RPBE gives the (111) surface of BaRu2Ge2 in Fddd an Ead of H using RPBE of -0.798 eV, a RPBE adsorption energy of CO of -2.34 eV and a RPBE-calculated ΔE_ads(H) − ΔE_ads(CO) of 1.54 eV.
RPBE predicts that CrB-type YCo (010) has an Ead of H using RPBE of -0.52 eV, a RPBE adsorption energy of OH of -1.74 eV and a RPBE-calculated ΔE_ads(H) − ΔE_ads(OH) of 1.21 eV.
RPBE predicts that orthorhombic Hf5Co2Te2 (001) in No. 63 has an Ead of H using RPBE of -0.55 eV.
RPBE predicts that monoclinic Cd3Se2S (010) in No. 9 has an Ead of H using RPBE of 1.08 eV.